First-principles data

HSE06 run on InAl4P3As2 (space group R3m, No. 160), neutral Al antisite on the P site (next to 3 Al and 1 In), 40-atom cell finished: calculated energy gap between occupied and unoccupied states = 0.000 eV
LDA run on ZnGeP2 (space group P-4m2), neutral Li interstitial, 32-atom cell finished: calculated energy gap between occupied and unoccupied states = 0.000 eV
PBEsol run on TaNb5As3P3 (space group C2, No. 5) finished: calculated energy gap between occupied and unoccupied states = 0.035 eV
PBE+D3(BJ) run on Mg4TeO7 (space group F-43m, No. 216), Ga substitutional on Mg, 1 in 8 finished: calculated energy gap between occupied and unoccupied states = 0.000 eV
PBEsol+D3(BJ) run on TlGaPAs (space group R3m, No. 160), neutral H at an interstitial site, 28-atom cell finished: calculated energy gap between occupied and unoccupied states = 0.000 eV
r²SCAN run on InGa3Sb4 (space group P-4m2, No. 115), neutral Ga antisite on the In site, 32-atom cell finished: calculated energy gap between occupied and unoccupied states = 0.126 eV
r²SCAN run on MgZnO2 (space group R-3m), Au substituting for Zn, under -1.5% of biaxial strain in the (0001) plane ({111} on the underlying cubic axes), 6.25% Au finished: calculated energy gap between occupied and unoccupied states = 0.000 eV
PBEsol run on Ba3Si4 (space group P4_2/mnm, No. 136), neutral Si vacancy defect (3-fold site), 28-atom cell finished: calculated energy gap between occupied and unoccupied states = 0.000 eV
PBE run on Si4Ge3Sn (space group Pm, No. 6), neutral Si vacancy defect (site 3 of 4), under +0.75% of biaxial strain in the (100) plane (on the ordered crystal's own axes), 32-atom cell finished: calculated energy gap between occupied and unoccupied states = 0.000 eV
LAK run on BaPbO3 (space group Imma), N substituting for O (4-fold site), 8.33% N finished: calculated energy gap between occupied and unoccupied states = 0.000 eV
revPBE+D3(BJ) run on CdHgSTe (space group P3m1), Cl substituting for S (next to 1 Cd and 3 Hg), 1 in 8 finished: calculated energy gap between occupied and unoccupied states = 0.000 eV
PBE+D3(BJ) run on In3GaTe2Se2 (space group P3m1, No. 156), Pb substitutional on In (next to 1 In and 3 Se), 1 in 12 (remark: doubtful: the moment doesn't fit the electron count, so bands are partly filled on this k-mesh) finished: calculated energy gap between occupied and unoccupied states = 0.000 eV
PBE0 run on Cs4HFI2 (space group Cmmm, No. 65), O substitutional on F, 1 in 4 finished: calculated energy gap between occupied and unoccupied states = 3.190 eV, total spin moment ms of the cell = 1 μ_B, largest single-site spin moment (m_max) = 0.740 μ_B
r²SCAN run on Al5P2As2Sb (space group Imm2), neutral P vacancy (site 2 of 2), 30-atom cell finished: calculated energy gap between occupied and unoccupied states = 0.187 eV
HSE06 run on GaAl2PAs2 (space group P3m1), neutral As vacancy (next to 3 Al and 1 Ga), under +1.5% of biaxial strain in the (0001) plane (on the ordered crystal's own axes), 24-atom cell finished: calculated energy gap between occupied and unoccupied states = 0.000 eV
r²SCAN+rVV10 run on PdTe2 (palladium ditelluride) (space group Pa-3, No. 205), As substitutional on Te, 1 in 16 finished: calculated energy gap between occupied and unoccupied states = 0.000 eV
PBE run on InGaAlAs3 (space group P3m1, No. 156), Zn substitutional on Al, 25% Zn finished: calculated energy gap between occupied and unoccupied states = 0.000 eV
PBE run on InGaAsSb (space group R3m, No. 160), neutral As antisite on the In site, 28-atom cell finished: calculated energy gap between occupied and unoccupied states = 0.147 eV
PBE run on NiSb2O4 (space group P4_2/mbc, No. 135), neutral Cu at an interstitial site, 28-atom cell (remark: not the ground state; doubtful: the moment doesn't fit the electron count, so bands are partly filled on this k-mesh) finished: calculated energy gap between occupied and unoccupied states = 0.000 eV
r²SCAN run on ZrVF6 (space group I4/mmm), neutral Zr-on-V antisite, 32-atom cell finished: calculated energy gap between occupied and unoccupied states = 0.000 eV
r²SCAN run on In4N3P (space group P-43m, No. 215), Si substitutional on P, 1 in 4 finished: calculated energy gap between occupied and unoccupied states = 0.000 eV
PBEsol run on In4GaP3As2 (space group Cm, No. 8), neutral Ga antisite on the In site (site 1 of 4), 30-atom cell finished: calculated energy gap between occupied and unoccupied states = 0.000 eV
PW91 run on Ti7NiSi8 (space group Cm, No. 8), neutral Ti vacancy defect (site 4 of 5), 32-atom cell finished: calculated energy gap between occupied and unoccupied states = 0.000 eV
PBE run on MnZnF4 (space group Cmmm), neutral Mn vacancy, 24-atom cell (remark: doubtful) finished: calculated energy gap between occupied and unoccupied states = 0.497 eV